Computed values

Crystal, Space group, Theory, Result
Sc4GeN3, P63/mmc, r²SCAN, nearest neighbours (Sc–N) 2.18 Å; nearest neighbours (Sc–Ge) 2.87 Å
K2AgRhCl6, P-3m1, r²SCAN+rVV10, "electrons per atom (filled shells, Cl 3p) 5.5; band centre from the valence band top (filled shells, Cl 3p) -2.95 eV"
LaIr2Si, "I41/amd, no. 141", r²SCAN, states at the Fermi level 0.33 per eV per atom
CsZn4As3, P4/mmm, r²SCAN, elastic constant (C11) 98.2 GPa; elastic constant (C12) 13.4 GPa; elastic constant (C13) 19.6 GPa; elastic constant (C33) 54.0 GPa; elastic constant (C44) 20.2 GPa; elastic constant (C66) 18.4 GPa
Sc2Fe3Pt, "P63/mmc, no. 194", r²SCAN, resistivity times mean free path along worst axis 21.7 ×10⁻¹⁶ Ω m²; spin polarisation of current 48 %
LiMn6P4, P-6m2, r²SCAN, computed band gap 0.00 eV
LaY2AcSe4, "P2/m, no. 10", r²SCAN+rVV10, field gradient Vzz (La) -3.18 ×10²¹ V/m²; field gradient's asymmetry (La) 0.26; quadrupole coupling size (La) 15.8 MHz; highest NQR line (La) 3.37 MHz; field gradient Vzz (Ac) -9.36 ×10²¹ V/m²; field gradient's asymmetry (Ac) 0.29
Pd5Pt2Cu, "Immm, no. 71", r²SCAN, states at the Fermi level per eV per atom of its element (Pd 4d) 1.63; states at the Fermi level per eV per atom of its element (Pt 5d) 1.64; states at the Fermi level per eV per atom of its element (Cu 3d) 0.32
LiCuMgS2, "Pccm, no. 49", r²SCAN, hole mass (along c) 0.91 m_e; hole mass (along b) 2.3 m_e; hole mass (along a) 2.3 m_e
KPbCo2Cl8, "R-3, no. 148", r²SCAN+U+rVV10, nearest neighbours (Co–Cl) 2.20 Å; nearest neighbours (Pb–Cl) 2.79 Å; nearest neighbours (K–Cl) 3.49 Å
RbMnAtO6, "P312, no. 149", r²SCAN, quadrupole coupling size (Mn) 7.51 MHz; highest NQR line (Mn) 2.25 MHz; field gradient Vzz (At) 8.57 ×10²¹ V/m²; field gradient's asymmetry (At) 0.08; field gradient Vzz (O) 12.4 ×10²¹ V/m²; field gradient's asymmetry (O) 0.70
CuGa2, "I4/mcm, no. 140", r²SCAN, resistivity times mean free path along worst axis 7.77 ×10⁻¹⁶ Ω m²
Rb2GeOSeS, "C2/m, no. 12", r²SCAN+rVV10 shifted to the HSE06 gap, onset of direct absorption at 1 per μm 3.86 eV; computed onset above band gap 0.31 eV; onset of direct absorption at 10 per μm 4.53 eV; direct absorption at 589 nm 0.00 per μm; efficiency of an ideal solar cell 0.5 μm thick by direct absorption 0.2 %
RbKHF, "R3m, no. 160", r²SCAN, "electrons per atom (filled shells, F 2p) 5.8; band centre from the valence band top (filled shells, F 2p) -3.18 eV"
LaAlBi2, "P6/mmm, no. 191", r²SCAN+rVV10, interband ε2 (0.5 eV) 76; interband ε2 (0.75 eV) 49; interband ε2 (1 eV) 32; interband ε2 (1.25 eV) 25; interband ε2 (1.5 eV) 23; interband ε2 (2 eV) 18
Ca2RuGe2, "C2/m, no. 12", r²SCAN, nearest neighbours (Ru–Ge) 2.44 Å; nearest neighbours (Ca–Ge) 2.96 Å